DFT results

| Compound | Space group | System | Theory | Remark | Result |
|---|---|---|---|---|---|
| ordered Hf0.5Zr0.5O2 | Pc | v_Hf, M_tot = 1 μ_B at q = -3, M_tot = 0 μ_B at q = -4 | HSE | one charge is never the lowest (negative U); such energies were too low in their lab check | Eem for electron capture at q = -3 (vertical, if radiative) 2.17 eV; vertical photoionization energy for electron emission from charge state -4 5.23 eV |
| beta-Ga2O3 | - | Mo_Ga, Ga site type: 6 × O at mean 2.00 Å, spin polarization 0 μB at q = +3 and 1 μB at q = +2, metastable minimum used for q = +3 | r²SCAN | such energies were too low in their lab check | Eem for electron capture at q = +3 (vertical, if radiative) 1.52 eV |
| 4H-SiC | - | (Cl_C–H_i) defect complex, C(h) site, total magnetization 1 μ_B (q = +1) and 0 μ_B (q = 0), metastable structure at q = +1 | HSE | such energies were too low in their lab check | Eem for electron capture at q = +1 (vertical, if radiative) 0.29 eV; vertical photoionization energy for electron emission from charge state 0 1.07 eV; vertical emission energy for recombination of a valence band hole with the defect in charge state 0 2.07 eV; vertical valence-band-to-defect transition energy, initial charge +1 2.85 eV |
| α-quartz SiO2 | P3221 | F on O's site next to Sn on Si's site, net spin 0 μB at charge +1 and 1 μB at charge 0, in a metastable form at charge +1 | DD-r2SCAN | it has rearranged away from the named sites; such values missed their lab check | Eem for electron capture at q = +1 (vertical, if radiative) 2.72 eV; vertical photoionization energy for electron emission from charge state 0 7.28 eV; vertical emission energy for recombination of a valence band hole with the defect in charge state 0 3.30 eV; vertical valence-band-to-defect transition energy, initial charge +1 7.86 eV |
| monoclinic HfO2 | P21/c | Fe_i, M_tot = 4 μ_B at q = +2, M_tot = 3 μ_B at q = +1 | DD-r2SCAN | the host also self-traps holes; such values missed their lab check | vertical emission energy for recombination of a valence band hole with the defect in charge state +1 3.11 eV; vertical valence-band-to-defect transition energy, initial charge +2 5.04 eV |
| GaAs | - | Bi_Ga, M_tot = 0 μ_B at q = +2, M_tot = 1 μ_B at q = +1 | HISS | such values missed their lab check | Eem for electron capture at q = +2 (vertical, if radiative) 1.07 eV; vertical photoionization energy for electron emission from charge state +1 1.36 eV; vertical emission energy for recombination of a valence band hole with the defect in charge state +1 0.36 eV; vertical valence-band-to-defect transition energy, initial charge +2 0.65 eV |
| rutile (TiO2) | - | Zn_Ti, M_tot = 1 μ_B at q = -1, M_tot = 0 μ_B at q = -2 | DD-r2SCAN | one charge is never the lowest (negative U); depends on the cell's size; such values missed their lab check | Eem for electron capture at q = -1 (vertical, if radiative) 1.62 eV |
| cubic Y2O3 | Ia-3 | Si on Y's site, on the Y site with 6 O neighbours at a mean 2.28 Å, net spin 1 μB at charge +2 and 0 μB at charge +1 | HSE | such energies were too low in their lab check | Eem for electron capture at q = +2 (vertical, if radiative) 3.66 eV |
| hexagonal La2O3 | P-3m1 | Ge on La's site, net spin 0 μB at charge -1 and 1 μB at charge -2 | DD-r2SCAN | one charge is never the lowest (negative U); the host also self-traps holes; such values missed their lab check | vertical emission energy for recombination of a valence band hole with the defect in charge state -2 3.20 eV |
| GaN | - | (Ge_Ga–v_Ga) defect complex, M_tot = 1 μ_B at q = -1, M_tot = 0 μ_B at q = -2 | HISS | such values missed their lab check | Eem for electron capture at q = -1 (vertical, if radiative) 0.99 eV; vertical photoionization energy for electron emission from charge state -2 2.45 eV; vertical emission energy for recombination of a valence band hole with the defect in charge state -2 1.61 eV; vertical valence-band-to-defect transition energy, initial charge -1 3.06 eV |
| AlN | - | Re_Al, net magnetization 4 μB (q = 0), 5 μB (q = -1), metastable geometry for q = 0 | r²SCAN | such energies were too low in their lab check | Eem for electron capture at q = 0 (vertical, if radiative) 0.52 eV; vertical photoionization energy for electron emission from charge state -1 2.33 eV; vertical emission energy for recombination of a valence band hole with the defect in charge state -1 2.57 eV; vertical valence-band-to-defect transition energy, initial charge 0 4.38 eV |
| zinc-blende ZnS | - | Ge_Zn, M_tot = 1 μ_B at q = +1, M_tot = 0 μ_B at q = 0 | r²SCAN | such energies were too low in their lab check | Eem for electron capture at q = +1 (vertical, if radiative) 0.90 eV; vertical photoionization energy for electron emission from charge state 0 2.03 eV; vertical emission energy for recombination of a valence band hole with the defect in charge state 0 0.68 eV; vertical valence-band-to-defect transition energy, initial charge +1 1.81 eV |
| Si | - | (Pt_Si–S_Si) defect complex, M_tot = 1 μ_B at q = +1, M_tot = 2 μ_B at q = 0 | HISS | the spin is unsure; such values missed their lab check | Eem for electron capture at q = +1 (vertical, if radiative) 0.44 eV; vertical photoionization energy for electron emission from charge state 0 0.71 eV; vertical emission energy for recombination of a valence band hole with the defect in charge state 0 0.71 eV; vertical valence-band-to-defect transition energy, initial charge +1 0.98 eV |
| C | Fd-3m | Li on C's site, net spin 2 μB at charge +1 and 3 μB at charge 0 | HSE | the spin is unsure; such energies were too low in their lab check | Eem for electron capture at q = +1 (vertical, if radiative) 3.96 eV; vertical photoionization energy for electron emission from charge state 0 4.53 eV; vertical emission energy for recombination of a valence band hole with the defect in charge state 0 0.76 eV; vertical valence-band-to-defect transition energy, initial charge +1 1.34 eV |
| rutile SnO2 | P42/mnm | Ga on Sn's site, net spin 1 μB at charge 0 and 0 μB at charge -1 | r²SCAN | such energies were too low in their lab check | Eem for electron capture at q = 0 (vertical, if radiative) 1.31 eV; vertical valence-band-to-defect transition energy, initial charge 0 0.47 eV |
| beta-Si3N4 | P63/m | P on Si's site next to a vacancy of N, on the N site with 3 Si neighbours at a mean 1.74 Å, net spin 0 μB at charge +2 and 1 μB at charge +1 | HSE | one charge is never the lowest (negative U); such energies were too low in their lab check | Eem for electron capture at q = +2 (vertical, if radiative) 2.77 eV; vertical photoionization energy for electron emission from charge state +1 5.69 eV; vertical emission energy for recombination of a valence band hole with the defect in charge state +1 0.08 eV; vertical valence-band-to-defect transition energy, initial charge +2 3.00 eV |
| bixbyite In2O3 | Ia-3 | Au on In's site, on the In site with 6 O neighbours at a mean 2.18 Å, net spin 0 μB at charge +2 and 1 μB at charge +1 | HSE | one charge is never the lowest (negative U); the host also self-traps holes; such energies were too low in their lab check | vertical emission energy for recombination of a valence band hole with the defect in charge state +1 0.14 eV |
| corundum (Al2O3) | - | W_Al, M_tot = 1 μ_B at q = +2, M_tot = 2 μ_B at q = +1 | HISS | a lower state was found; such values missed their lab check | Eem for electron capture at q = +2 (vertical, if radiative) 4.54 eV; vertical photoionization energy for electron emission from charge state +1 7.08 eV; vertical emission energy for recombination of a valence band hole with the defect in charge state +1 2.37 eV; vertical valence-band-to-defect transition energy, initial charge +2 4.91 eV |